Simulation summary

harmonic transition-state theory on rev-vdW-DF2 predicts that the reaction CH3CH* → CH3C* + H* on Hf/N-terminated HfN(100) (remark: this method missed its lab check on barriers) has a log10 k_fwd (s⁻¹) at 200 °C of -0.3, a log10 k_fwd (s⁻¹) at 300 °C of 2.0, a log10 k_fwd (s⁻¹) at 400 °C of 3.5 and a log10 kb (s⁻¹ per site, unit coverages) at 300 °C of 5.8.
harmonic transition-state theory on rev-vdW-DF2 predicts that the reaction Ru(dmpd)2* + O* → Ru(CH3C(CH2)CC(CH2)CH3)(dmpd)* + OH* on Ru(10-11) (dmpd: 2,4-dimethylpentadienyl) (remark: this method missed its lab check on barriers) has a log10 of the forward rate constant in s⁻¹ at 200 °C, per site at unit coverages of 5.0, a log10 of the forward rate constant in s⁻¹ at 300 °C, per site at unit coverages of 6.5 and a log10 of the forward rate constant in s⁻¹ at 400 °C, per site at unit coverages of 7.5.
harmonic transition-state theory on r²SCAN+rVV10//rev-vdW-DF2 predicts that the reaction Ir(MeCp)(cod)* → Ir(MeCp)* + cod* on Ir(211) precovered with 7.7 CO per nm² (1.82 nm² cell, cod: 1,5-cyclooctadiene) (remark: the same calculation in rev-vdW-DF2 missed its lab check on clean surfaces' barriers; a lower path may have been missed; DFT didn't follow the whole path; may be too fast, as any rise to the separated fragments isn't counted) has a log10 k_fwd (s⁻¹) at 200 °C of -0.8, a log10 k_fwd (s⁻¹) at 300 °C of 1.6, a log10 k_fwd (s⁻¹) at 400 °C of 3.2 and a log10 of the probability of reaction per impinging gas molecule at 300 °C, provided the layer does not block it of -1.4.
harmonic transition-state theory on rev-vdW-DF2 predicts that MoOCl3* → MoCl3* + O* on Mo(110) precovered with 23.2 B/nm² (1.12 nm² surface supercell) (remark: this method missed its lab check on clean surfaces' barriers; the barrier may be too high, as the path starts above the reactants' lowest state; may be too fast, as any rise to the separated fragments isn't counted) has a log10 k_fwd (s⁻¹) at 200 °C of 0.0, a log10 k_fwd (s⁻¹) at 300 °C of 2.4, a log10 k_fwd (s⁻¹) at 400 °C of 4.2 and a reactive sticking coefficient at 300 °C (log10) of 0.0.
harmonic transition-state theory on optB88-vdW//rev-vdW-DF2 gives the bond-breaking step Rh(CH2CHCH2)3* → Rh(CH2CHCH2)2(CH2CHCH)* + hydrogen adatom on rhodium (111) with a preadsorbed NH density of 3.8 nm⁻² (1.57 nm² surface supercell) (remark: the same calculation in rev-vdW-DF2 missed its lab check on clean surfaces' barriers; may be too fast, as any rise to the separated fragments isn't counted) a log10 k_fwd (s⁻¹) at 200 °C of 4.0 and a log10 k_fwd (s⁻¹) at 300 °C of 5.7.
harmonic transition-state theory on optB88-vdW//rev-vdW-DF2 gives adsorbed SiCHCH2 → adsorbed CH2CH + adsorbed Si on θ-CuAl2(101) with Al/Cu termination (remark: the same calculation in rev-vdW-DF2 missed its lab check on barriers) a log10 k_fwd (s⁻¹) at 200 °C of 4.8, a log10 k_fwd (s⁻¹) at 300 °C of 6.3, a log10 k_fwd (s⁻¹) at 400 °C of 7.3 and a log10 kb (s⁻¹ per site, unit coverages) at 300 °C of 4.5.